{"formula": "reaction Pt(CO)* → Pt* + CO* on Si-terminated PtSi(011) (axes b < a < c) precovered with 5.1 Cl per nm²", "case": "cell cross-section 1.58 nm^2", "xc": "harmonic transition-state theory on r2SCAN+rVV10//rev-vdW-DF2", "remark": "the same calculation in rev-vdW-DF2 missed its lab check on clean surfaces' barriers; the surface itself rearranges", "log₁₀ of the forward rate constant k_f (s⁻¹) at 200 °C": -4.1, "log₁₀ of the forward rate constant k_f (s⁻¹) at 300 °C": -1.3, "log₁₀ of the forward rate constant k_f (s⁻¹) at 400 °C": 0.7, "lg(k_rev/s⁻¹) at 300 °C, site-normalised, unit coverages": 11.8}